DFT results

compound	symmetry	system	theory	remark	lowest principal value of the elastic dipole difference, saddle point minus orientation-averaged ground state (positive = expansive) [eV]	ΔP2 (ΔP1 ≤ ΔP2 ≤ ΔP3), principal values of the saddle-point elastic dipole minus the orientation-averaged ground-state dipole, positive = expansive [eV]	max. principal value of the migration dipole tensor, transition state minus orientational average of the ground state (> 0 for expansion) [eV]
BN (boron nitride)	#216	B-vacancy-assisted migration of B-site Zr, path: the lowest for long-range travel, charge -2	HSE06	not checked against measurements	-23.3	6.1	26.3
zincblende gallium monophosphide	-	Sb hopping between interstitial positions, path: the lowest for long-range travel, charge -1	r²SCAN	a rival form or path lies close; not checked against measurements	-12.4	3.4	5.1
Si2N2O	Cmc21	P migration by the interstitial mechanism, path: the lowest for long-range travel along one line, charge +1	HSE06	not checked against measurements	-9.4	-0.4	5.4
CaF2	Fm-3m	Au migration by the interstitial mechanism, path: the lowest for long-range travel, charge +1	HSE06	not checked against measurements	-2.0	8.2	9.7
rutile germanium(IV) oxide	-	Fe hopping between interstitial positions, path: the lowest for long-range travel along one line, charge +2	HSE06	a change of spin could lower the barrier; the supercell may bias an open shell's anisotropy; not checked against measurements	2.3	6.8	6.8
B1 tantalum(IV) carbide	-	Ta-vacancy-assisted migration of Ta-site Au, path: the lowest for long-range travel	r²SCAN	a rival form or path lies close; not checked against measurements	2.3	5.3	12.2
zincblende cadmium(II) telluride	#216	Te-vacancy-assisted migration of Te-site P, path: the lowest for long-range travel, charge +1	PBEsol	not checked against measurements	-10.5	-8.8	-1.5
zincblende zinc monosulfide	-	S-vacancy-assisted migration of S-site N, path: the lowest for long-range travel, charge +1	HSE06	not checked against measurements	-4.8	5.8	9.7